DFT results

Within DFT-r2SCAN, Hg4PbS3Se2 (C2/m, monoclinic) is found to have a volume per atom of 23.2 Å3/atom. PtRhScSn (I-4m2, tetragonal) (+1.5% biaxial strain in the (110) plane) was studied in DFT-PBEsol, where its theoretical energy band gap equals 0.00 eV.